First-principles data

r2SCAN molecular dynamics predicts that the recoil ejection of MoH from the surface of molybdenum (110) (clean starting surface, added hydrogen coverage 1.2 nm⁻²) (outward-normal kick to the whole MoH group incl. shared ligands, 10 Mo-Mo and 2 H-Mo bonds to the surface, Mo 1.11 Å below the highest atom, 0.84 nm² cell, 0 K, single trajectory at 7.852 eV recoil, departing fragment = kicked atoms plus ligands still attached, minus any that broke away) has a restoring force acting on the outgoing fragment, t = 143.29 fs of 0.80 eV/Å, a restoring force acting on the outgoing fragment, t = 186.95 fs of 0.00 eV/Å and a restoring force acting on the outgoing fragment, t = 236.82 fs of 0.23 eV/Å. r2SCAN molecular dynamics gives the recoil ejection of HfBr from the surface of hydroxylated monoclinic HfO2(-111), with 2.3 terminal OH and 2.3 bridging OH per nm², then modified (OH replaced by Br: 3.1 per nm²) (kick along the outward normal to the group HfBr as a whole with ligands that it shared with its neighbours, which has 5 Hf-O, 1 Hf-Br and 1 Br-Hf bonds to the surface and whose Hf lies 2.05 Å below the highest atom, 1.31 nm² cell at 0 K, one trajectory after a recoil of 23.82 eV, the departing fragment being the kicked atoms with any ligands that hung on them, less any that have broken away) a restoring force acting on the outgoing fragment, t = 13.3 fs of 5.60 eV/Å, a restoring force acting on the outgoing fragment, t = 25.3 fs of 6.86 eV/Å, a restoring force acting on the outgoing fragment, t = 38.8 fs of 6.66 eV/Å, a restoring force acting on the outgoing fragment, t = 55.3 fs of 6.59 eV/Å, a restoring force acting on the outgoing fragment, t = 73.3 fs of 7.44 eV/Å and a restoring force acting on the outgoing fragment, t = 94.3 fs of 7.61 eV/Å.